Computed values

We ran DFT (r2SCAN) on Pt (Fm3̄m, #225) (in tension along [111], other stresses relaxed) (remark: a lower, probably false magnetic state was set aside) and found that its energy relative to the unstrained structure at 1% tensile strain is 0.7 meV/atom and its energy relative to the unstrained structure at 2.5% tensile strain is 4.2 meV/atom.

We ran DFT (r2SCAN) on AlN (F4̄3m, #216) (in shear on (111) along [1-10], other stresses relaxed) and found that its elastic strain energy per atom at a shear strain of 35% is 249.0 meV/atom.

When CoAl (Pm-3m) (in biaxial tension in (100), equal strains in the plane, free along its normal) is calculated with DFT (r2SCAN) (remark: run without spin, though a magnetic state lies lower at the highest stress), the stored elastic energy when biaxially strained by 0.8% is 1.6 meV/atom, the stored elastic energy when biaxially strained by 2% is 10.2 meV/atom and the stored elastic energy when biaxially strained by 4% is 40.2 meV/atom.

We ran DFT (r2SCAN) on CuBe (Pm3̄m, #221) (in tension along [110], other stresses relaxed) and found that its energy relative to the unstrained structure at 1% tensile strain is 0.7 meV/atom, its energy relative to the unstrained structure at 2.5% tensile strain is 4.1 meV/atom and its energy relative to the unstrained structure at 5% tensile strain is 15.7 meV/atom.

When CrSi₂ (P6₂22, #180) (C40 structure, in tension along [10-10], other stresses relaxed) is calculated with DFT (r2SCAN), the energy relative to the unstrained structure at 15% tensile strain is 197.1 meV/atom, the energy relative to the unstrained structure at 16.2% tensile strain is 220.1 meV/atom and the energy relative to the unstrained structure at 17.5% tensile strain is 242.5 meV/atom.

We ran DFT (r2SCAN) on SiO₂ (P4₂/mnm, #136) (rutile-type structure, in tension along [110], other stresses relaxed) (remark: past the first instability in r2SCAN) and found that its energy relative to the unstrained structure at 5% tensile strain is 30.1 meV/atom, its energy relative to the unstrained structure at 7.5% tensile strain is 61.9 meV/atom, its energy relative to the unstrained structure at 10% tensile strain is 100.0 meV/atom, its energy relative to the unstrained structure at 12.5% tensile strain is 141.7 meV/atom, its energy relative to the unstrained structure at 15% tensile strain is 184.8 meV/atom and its energy relative to the unstrained structure at 17.5% tensile strain is 227.7 meV/atom.

When BaZrO₃ (Pm3̄m, #221) (cubic perovskite structure, in tension along [100], other stresses relaxed) is calculated with DFT (r2SCAN), the energy relative to the unstrained structure at 1% tensile strain is 1.3 meV/atom and the energy relative to the unstrained structure at 2.5% tensile strain is 7.5 meV/atom.

We ran DFT (r2SCAN) on AlSb (F-43m) (in shear on (111) along [11-2], other stresses relaxed) and found that its elastic strain energy per atom at a shear strain of 42% is 260.8 meV/atom and its elastic strain energy per atom at a shear strain of 45.5% is 289.8 meV/atom.

We ran DFT (r2SCAN) on Al3Sc (Pm-3m) (L12 structure, in biaxial tension in (100), equal strains in the plane, free along its normal) (remark: past the first instability in r2SCAN) and found that its stored elastic energy when biaxially strained by 10% is 173.4 meV/atom, its stored elastic energy when biaxially strained by 10.5% is 187.0 meV/atom, its stored elastic energy when biaxially strained by 11% is 199.4 meV/atom and its stored elastic energy when biaxially strained by 12% is 217.9 meV/atom.

We ran DFT (r2SCAN) on ordered Hf-for-Ru substitution (1 per 16 Ru sites) in Ru (P6₃/mmc, #194) (neutral Ru15Hf cell of symmetry P-6m2, in tension along [0001], other stresses relaxed) (remark: run without spin, though a magnetic state lies lower at the highest stress) and found that its energy relative to the unstrained structure at 15% tensile strain is 310.2 meV/atom.

When Co (P6₃/mmc, #194) (in tension along [10-10], other stresses relaxed) is calculated with DFT-PBEsol, the energy relative to the unstrained structure at 1% tensile strain is 1.0 meV/atom, the energy relative to the unstrained structure at 2.5% tensile strain is 6.2 meV/atom, the energy relative to the unstrained structure at 5% tensile strain is 23.3 meV/atom, the energy relative to the unstrained structure at 7.5% tensile strain is 49.6 meV/atom and the energy relative to the unstrained structure at 10% tensile strain is 83.1 meV/atom.

We ran r²SCAN+rVV10 on BN (P63/mmc) (layered hexagonal structure, in tension along [2-1-10], other stresses relaxed) (remark: past the first instability in r2SCAN+rVV10) and found that its energy relative to the unstrained structure at 25% tensile strain is 946.0 meV/atom, its energy relative to the unstrained structure at 27.5% tensile strain is 1087.6 meV/atom, its energy relative to the unstrained structure at 30% tensile strain is 1229.3 meV/atom, its energy relative to the unstrained structure at 32.5% tensile strain is 1370.0 meV/atom, its energy relative to the unstrained structure at 35% tensile strain is 1508.8 meV/atom and its energy relative to the unstrained structure at 37.5% tensile strain is 1644.3 meV/atom.

When Ag (Fm3̄m, #225) (in shear on (111) along [-1-12], other stresses relaxed) is calculated with DFT (r2SCAN), the elastic strain energy per atom at a shear strain of 1.4% is 0.2 meV/atom, the elastic strain energy per atom at a shear strain of 3.5% is 1.3 meV/atom, the elastic strain energy per atom at a shear strain of 7% is 5.9 meV/atom and the elastic strain energy per atom at a shear strain of 10.5% is 14.2 meV/atom.

We ran DFT (r2SCAN) on NiAl (Pm-3m) (in shear on (110) along [1-10], other stresses relaxed) and found that its elastic strain energy per atom at a shear strain of 1.4% is 0.3 meV/atom, its elastic strain energy per atom at a shear strain of 3.5% is 1.8 meV/atom, its elastic strain energy per atom at a shear strain of 7% is 7.1 meV/atom, its elastic strain energy per atom at a shear strain of 10.5% is 15.4 meV/atom, its elastic strain energy per atom at a shear strain of 14% is 26.3 meV/atom and its elastic strain energy per atom at a shear strain of 17.5% is 39.3 meV/atom.

When GaSb (F4̄3m, #216) (in biaxial tension in (100), equal strains in the plane, free along its normal) is calculated with DFT (r2SCAN), the stored elastic energy when biaxially strained by 12% is 173.2 meV/atom, the stored elastic energy when biaxially strained by 14% is 221.9 meV/atom, the stored elastic energy when biaxially strained by 16% is 271.3 meV/atom, the stored elastic energy when biaxially strained by 18% is 319.8 meV/atom and the stored elastic energy when biaxially strained by 20% is 363.6 meV/atom.

We ran DFT (r2SCAN) on ordered Y-for-In substitution (1 per 8 In sites) in InP (F4̄3m, #216) (neutral In7YP8 cell of symmetry F-43m, in tension along [111], other stresses relaxed) and found that its energy relative to the unstrained structure at 15% tensile strain is 148.1 meV/atom, its energy relative to the unstrained structure at 15.8% tensile strain is 160.6 meV/atom, its energy relative to the unstrained structure at 16.2% tensile strain is 168.9 meV/atom, its energy relative to the unstrained structure at 16.9% tensile strain is 179.4 meV/atom and its energy relative to the unstrained structure at 17.5% tensile strain is 189.3 meV/atom.

When AuSn (P63/mmc) (NiAs-type structure, in shear on (10-10) along [-12-10], other stresses relaxed) is calculated with DFT (r2SCAN), the elastic strain energy per atom at a shear strain of 1.4% is 0.2 meV/atom, the elastic strain energy per atom at a shear strain of 3.5% is 1.5 meV/atom, the elastic strain energy per atom at a shear strain of 7% is 5.3 meV/atom, the elastic strain energy per atom at a shear strain of 10.5% is 11.5 meV/atom, the elastic strain energy per atom at a shear strain of 14% is 20.4 meV/atom and the elastic strain energy per atom at a shear strain of 17.5% is 31.9 meV/atom.

We ran DFT (r2SCAN) on Nb (Im-3m) (in shear on (110) along [001], other stresses relaxed) (remark: the structure may change to another form before the highest stress) and found that its elastic strain energy per atom at a shear strain of 21% is 56.3 meV/atom, its elastic strain energy per atom at a shear strain of 24.5% is 89.4 meV/atom, its elastic strain energy per atom at a shear strain of 28% is 133.4 meV/atom and its elastic strain energy per atom at a shear strain of 31.5% is 188.2 meV/atom.

We ran DFT (r2SCAN) on an ordered alloy with Sb on 1 of 16 Cu sites in Cu (Fm-3m) (neutral Cu15Sb cell of symmetry Im-3m, in tension along [110], other stresses relaxed) and found that its energy relative to the unstrained structure at 1% tensile strain is 0.5 meV/atom, its energy relative to the unstrained structure at 2.5% tensile strain is 2.5 meV/atom, its energy relative to the unstrained structure at 5% tensile strain is 8.3 meV/atom, its energy relative to the unstrained structure at 6.2% tensile strain is 11.8 meV/atom, its energy relative to the unstrained structure at 7.5% tensile strain is 15.3 meV/atom and its energy relative to the unstrained structure at 8.1% tensile strain is 17.1 meV/atom.

We ran DFT (r2SCAN) on Mo₃Si (Pm3̄n, #223) (Cr3Si-type structure, in tension along [100], other stresses relaxed) (remark: past the first instability in r2SCAN) and found that its energy relative to the unstrained structure at 20% tensile strain is 444.7 meV/atom, its energy relative to the unstrained structure at 22.5% tensile strain is 526.0 meV/atom, its energy relative to the unstrained structure at 25% tensile strain is 608.2 meV/atom, its energy relative to the unstrained structure at 27.5% tensile strain is 690.6 meV/atom, its energy relative to the unstrained structure at 30% tensile strain is 772.8 meV/atom and its energy relative to the unstrained structure at 32.5% tensile strain is 854.7 meV/atom.

When NbN (Fm3̄m, #225) (in uniaxial strain normal to (110), lateral lattice held) is calculated with DFT (r2SCAN) (remark: in r2SCAN the structure is unstable, or nearly so, even before it's strained), the energy relative to the unstrained structure at 18% tensile strain is 313.1 meV/atom, the energy relative to the unstrained structure at 21% tensile strain is 393.9 meV/atom, the energy relative to the unstrained structure at 24% tensile strain is 480.6 meV/atom, the energy relative to the unstrained structure at 27% tensile strain is 572.7 meV/atom, the energy relative to the unstrained structure at 30% tensile strain is 669.0 meV/atom and the energy relative to the unstrained structure at 33% tensile strain is 767.7 meV/atom.

When La2O3 (P-3m1) (A-type structure, in tension along [2-1-10], other stresses relaxed) is calculated with DFT (r2SCAN) (remark: past the first instability in r2SCAN), the energy relative to the unstrained structure at 7.5% tensile strain is 23.3 meV/atom, the energy relative to the unstrained structure at 10% tensile strain is 40.6 meV/atom, the energy relative to the unstrained structure at 12.5% tensile strain is 62.1 meV/atom, the energy relative to the unstrained structure at 15% tensile strain is 87.5 meV/atom, the energy relative to the unstrained structure at 17.5% tensile strain is 116.2 meV/atom and the energy relative to the unstrained structure at 20% tensile strain is 147.8 meV/atom.

We ran DFT (r2SCAN) on NiSi₂ (Fm3̄m, #225) (fluorite-type structure, in shear on (001) along [110], other stresses relaxed) (remark: past the first instability in r2SCAN) and found that its elastic strain energy per atom at a shear strain of 31.5% is 270.9 meV/atom, its elastic strain energy per atom at a shear strain of 35% is 323.7 meV/atom, its elastic strain energy per atom at a shear strain of 38.5% is 378.7 meV/atom and its elastic strain energy per atom at a shear strain of 39.4% is 393.4 meV/atom.

We ran DFT (r2SCAN) on ordered N-for-Si substitution (1 per 16 Si sites) in Si (Fd3̄m, #227) (neutral Si15N cell of symmetry R3m, in shear on (111) along [11-2], other stresses relaxed) (remark: the cell distorts with no load, and only one orientation of that was followed) and found that its elastic strain energy per atom at a shear strain of 15.8% is 58.4 meV/atom and its elastic strain energy per atom at a shear strain of 16.2% is 61.4 meV/atom.

We ran DFT (r2SCAN) on GeTe (R3m, #160) (polar rhombohedral structure, in biaxial tension in (10-10), equal strains in the plane, free along its normal) (remark: past the first instability in r2SCAN) and found that its stored elastic energy when biaxially strained by 18% is 179.2 meV/atom, its stored elastic energy when biaxially strained by 20% is 206.7 meV/atom and its stored elastic energy when biaxially strained by 22% is 233.5 meV/atom.

We ran DFT (r2SCAN) on Mo₅Si₃ (I4/mcm, #140) (W5Si3-type structure, in shear on (110) along [001], other stresses relaxed) and found that its elastic strain energy per atom at a shear strain of 21% is 191.3 meV/atom, its elastic strain energy per atom at a shear strain of 24.5% is 244.2 meV/atom, its elastic strain energy per atom at a shear strain of 26.3% is 272.8 meV/atom, its elastic strain energy per atom at a shear strain of 28% is 298.6 meV/atom and its elastic strain energy per atom at a shear strain of 28.9% is 312.4 meV/atom.

We ran DFT (r2SCAN) on ordered Sn-for-Ge substitution (1 per 16 Ge sites) in Ge (Fd3̄m, #227) (neutral Ge15Sn cell of symmetry F-43m, in shear on (111) along [11-2], other stresses relaxed) and found that its elastic strain energy per atom at a shear strain of 1.4% is 0.6 meV/atom, its elastic strain energy per atom at a shear strain of 3.5% is 3.8 meV/atom, its elastic strain energy per atom at a shear strain of 7% is 14.7 meV/atom, its elastic strain energy per atom at a shear strain of 10.5% is 31.6 meV/atom, its elastic strain energy per atom at a shear strain of 14% is 53.3 meV/atom and its elastic strain energy per atom at a shear strain of 17.5% is 78.9 meV/atom.

We ran DFT (r2SCAN) on an ordered alloy with Si on 1 of 8 As sites in GaAs (F-43m) (neutral Ga8As7Si cell of symmetry F-43m, in shear on (111) along [11-2], other stresses relaxed) and found that its elastic strain energy per atom at a shear strain of 42% is 269.8 meV/atom.

When SiC (F4̄3m, #216) (in shear on (110) along [1-10], other stresses relaxed) is calculated with DFT (r2SCAN), the elastic strain energy per atom at a shear strain of 1.4% is 0.9 meV/atom, the elastic strain energy per atom at a shear strain of 3.5% is 5.5 meV/atom, the elastic strain energy per atom at a shear strain of 7% is 22.0 meV/atom, the elastic strain energy per atom at a shear strain of 10.5% is 49.2 meV/atom, the elastic strain energy per atom at a shear strain of 14% is 86.6 meV/atom and the elastic strain energy per atom at a shear strain of 17.5% is 133.7 meV/atom.

When CdSe (P6₃mc, #186) (wurtzite structure, in tension along [0001], other stresses relaxed) is calculated with DFT (r2SCAN), the energy relative to the unstrained structure at 1% tensile strain is 0.5 meV/atom, the energy relative to the unstrained structure at 2.5% tensile strain is 3.3 meV/atom, the energy relative to the unstrained structure at 5% tensile strain is 13.4 meV/atom, the energy relative to the unstrained structure at 7.5% tensile strain is 30.3 meV/atom, the energy relative to the unstrained structure at 10% tensile strain is 53.7 meV/atom and the energy relative to the unstrained structure at 12.5% tensile strain is 83.0 meV/atom.

When RuO₂ (P4₂/mnm, #136) (rutile-type structure, in tension along [100], other stresses relaxed) is calculated with DFT (r2SCAN) (remark: run without spin, though a magnetic state lies lower at the highest stress; past the first instability in r2SCAN), the energy relative to the unstrained structure at 32.5% tensile strain is 489.8 meV/atom.

We ran DFT (r2SCAN) on NaCl (Fm3̄m, #225) (in tension along [111], other stresses relaxed) and found that its energy relative to the unstrained structure at 15% tensile strain is 56.3 meV/atom, its energy relative to the unstrained structure at 17.5% tensile strain is 76.1 meV/atom and its energy relative to the unstrained structure at 20% tensile strain is 98.8 meV/atom.